CsKS in F-43m was studied in PBEsol, where its Poisson's ratio (Voigt–Reuss–Hill average) equals 0.353, its speed of sound (longitudinal, polycrystalline) equals 2.918 km/s, its shear sound speed (polycrystalline) equals 1.390 km/s and its elastic Debye temperature θD equals 138.2 K.

Within PBEsol, TaIrRhNi in Pmmm is found to have a Poisson's ratio (Voigt–Reuss–Hill average) of 0.284, a speed of sound (longitudinal, polycrystalline) of 5.505 km/s, a shear sound speed (polycrystalline) of 3.025 km/s and an elastic Debye temperature θD of 419.5 K.

HfRuAl2 in F-43m was studied in r²SCAN, where its Poisson's ratio (Voigt–Reuss–Hill average) equals 0.386.

VRuBi in F-43m was studied in PBEsol, where its Poisson's ratio (Voigt–Reuss–Hill average) equals 0.425, its speed of sound (longitudinal, polycrystalline) equals 4.267 km/s, its shear sound speed (polycrystalline) equals 1.541 km/s and its elastic Debye temperature θD equals 195.5 K.

Within HSE06, CdHe2SnF6 in Fm-3m is found to have a Poisson's ratio (Voigt–Reuss–Hill average) of 0.347.

Within PBEsol, SrMg4Sc in F-43m is found to have a Poisson's ratio (Voigt–Reuss–Hill average) of 0.272, a speed of sound (longitudinal, polycrystalline) of 5.026 km/s, a shear sound speed (polycrystalline) of 2.813 km/s and an elastic Debye temperature θD of 313.4 K.

TiVCr4 in F-43m was studied in HSE06, where its Poisson's ratio (Voigt–Reuss–Hill average) equals 0.355, its speed of sound (longitudinal, polycrystalline) equals 7.214 km/s, its shear sound speed (polycrystalline) equals 3.421 km/s and its elastic Debye temperature θD equals 493.9 K.

Within PBEsol, ScTiAl4 in F-43m is found to have a Poisson's ratio (Voigt–Reuss–Hill average) of 0.173, a speed of sound (longitudinal, polycrystalline) of 8.146 km/s, a shear sound speed (polycrystalline) of 5.124 km/s and an elastic Debye temperature θD of 656.8 K.

Within r²SCAN, Hf3TiCN3 in Pm-3m is found to have a Poisson's ratio (Voigt–Reuss–Hill average) of 0.222, a speed of sound (longitudinal, polycrystalline) of 6.757 km/s, a shear sound speed (polycrystalline) of 4.041 km/s and an elastic Debye temperature θD of 592.5 K.

Within PBEsol, HfAgGa in Amm2 is found to have a Poisson's ratio (Voigt–Reuss–Hill average) of 0.290, a speed of sound (longitudinal, polycrystalline) of 4.382 km/s, a shear sound speed (polycrystalline) of 2.384 km/s and an elastic Debye temperature θD of 305.3 K.

Within PBEsol, Ti5CrSe6 in P-31m is found to have a Poisson's ratio (Voigt–Reuss–Hill average) of 0.201, a speed of sound (longitudinal, polycrystalline) of 5.470 km/s, a shear sound speed (polycrystalline) of 3.345 km/s and an elastic Debye temperature θD of 431.9 K.

TaNb2Mo in Immm was studied in PBEsol, where its Poisson's ratio (Voigt–Reuss–Hill average) equals 0.375, its speed of sound (longitudinal, polycrystalline) equals 5.040 km/s, its shear sound speed (polycrystalline) equals 2.251 km/s and its elastic Debye temperature θD equals 294.6 K.

Within PBEsol, LuPd4In in F-43m is found to have a Poisson's ratio (Voigt–Reuss–Hill average) of 0.354, a speed of sound (longitudinal, polycrystalline) of 4.305 km/s, a shear sound speed (polycrystalline) of 2.047 km/s and an elastic Debye temperature θD of 265.4 K.

CoPt7 in Fm-3m was studied in SOGGA, where its Poisson's ratio (Voigt–Reuss–Hill average) equals 0.349, its speed of sound (longitudinal, polycrystalline) equals 4.526 km/s, its shear sound speed (polycrystalline) equals 2.181 km/s and its elastic Debye temperature θD equals 299.9 K.

Ti3MoIn2 in P4/mmm was studied in PBEsol, where its Poisson's ratio (Voigt–Reuss–Hill average) equals 0.302, its speed of sound (longitudinal, polycrystalline) equals 5.225 km/s, its shear sound speed (polycrystalline) equals 2.782 km/s and its elastic Debye temperature θD equals 356.4 K.

Within PBEsol, La4N3 in Pm-3m is found to have a Poisson's ratio (Voigt–Reuss–Hill average) of 0.265, a speed of sound (longitudinal, polycrystalline) of 5.186 km/s, a shear sound speed (polycrystalline) of 2.931 km/s and an elastic Debye temperature θD of 356.1 K.